r2SCAN-D4/SMD//B3LYP-D4 predicts that the aqueous cleavage of the Ti-O bond of TiF3-OTi(OH)3 (a cluster model of TiO2) by HF (3 further explicit waters, etchant at 1 mol/L, an alternative to the lowest path found, a path on which the metal first binds the new group) (remark: this method missed its lab check; the metal has fewer neighbors than in many solids, so may react far more easily than its film; the metal may hold too few waters; ωB97M-V's barriers on metals are below measured ones; forms with a further bridge, which can be much lower, were left out) has a Gibbs energy of activation at 25 °C taken as the largest increase from the reactants or any preceding minimum of 47.8 kJ/mol.
transition-state theory on optB88-vdW//r2SCAN+rVV10 predicts that the reaction [C5H9O2]* + HfCl4 → Cl* + [C5H9O2]HfCl3* at a full inhibitor layer of pivalic acid (bound by tBuCOOH → C5H9O2* + ½ H2; 3.4 per nm²) on clean (111) surface of copper (10 Pa gas pressure, 1.48 nm² cell) (remark: not checked against measurements; a chelated product may be lower; a product has no bond to the surface, and might desorb; from a constrained structure, not a true saddle; the product can fall back, so it assumes a further step that takes 1 s; the top may be a constrained point on the way into the layer; with estimated vibrations) has a log10 of the net rate per site in s⁻¹ at 150 °C, ignoring competing reactions of -3.6, a log10 of the net rate per site in s⁻¹ at 250 °C, ignoring competing reactions of -4.7 and a log10 of the net rate per site in s⁻¹ at 350 °C, ignoring competing reactions of -5.8.
DFT-r2SCAN predicts that indium at the Σ7 (213̄0)[0001] symmetric tilt grain boundary in hcp ruthenium (area per solute atom of 0.61 nm²) (remark: not checked against measurements; the host has moments that may be an artifact) has an energy change on moving the solute from a substitutional site in bulk Ru to the free-surface site where cleavage leaves it of -2.47 eV.
rev-vdW-DF2 predicts that Al(CH3)3 adsorbed on Al-terminated θ-CuAl2(001) precovered with 2.2 acac per nm² (1.83 nm² cell, acac: acetylacetonate) (remark: the layer has a lower arrangement that the search missed) has an internal Al-C bond length of the adsorbate of 1.97 Å.
rev-vdW-DF2//r2SCAN+rVV10 predicts that CH₄ adsorbate on non-crystalline Al₂O₃ with an areal density of 7.2 OH groups per nm² (associative (non-dissociative) adsorption at 0.90 nm⁻²) (remark: not checked against measurements; one small patch, and a learned potential made the glass; the surface is metastable, as it has a lower form) has an adsorption energy, defined as E(adsorbate/surface) − E(surface) − E(free adsorbate) of -0.19 eV.
DFT-HSE06 gives an O atom (bonded to 2 Al at 1.73 to 1.78 Å and 1 Zn at 1.91 Å; 2.9 Å from the defect's centre; 0.8 Å into the amorphous Al2O3 from the interface) at an O vacancy with added 2 H (charge +2; 0.1 Å into the amorphous Al2O3 from the interface) in a stack of all-amorphous Al₂O₃-on-InGaZn₄O₇ stack (remark: one small model of the interface; includes a wider rearrangement of the stack; atoms move off their sites) a ground-state intrinsic atomic orbital (IAO) charge on the oxygen atom of -1.02 e.
DFT-HSE06 gives Cd-substituted wurtzite ZnS (25% cation-site substitution) (zero stress, one Zn₃₆Cd₁₂S₄₈ special quasirandom structure (SQS)) (remark: this method missed its lab check) a calculated energy gap (counting any defect levels) of 2.95 eV.
DFT-r2SCAN gives an O atom (bonded to 1 In, 1 Ga and 1 Zn; 1.61 Å from the defect) at interstitial H (charge +1; as a hydroxyl; nearest metals Ga at 2.4 Å, In at 2.6 Å, In at 2.6 Å, Zn at 2.7 Å and Zn at 2.9 Å) in amorphous In-Ga-Zn oxide (In:Ga:Zn = 1:3:6) (remark: not checked against measurements; a learned potential made the glass; without the cell's charged background, about 0.2 eV higher per unit of positive charge; with the core hole its sign may differ) an O 1s BE shift (initial state only) vs. mean O BE of the defect-free film of 0.46 eV and a change in the atom's initial-state O 1s binding energy on introducing the defect of 0.47 eV.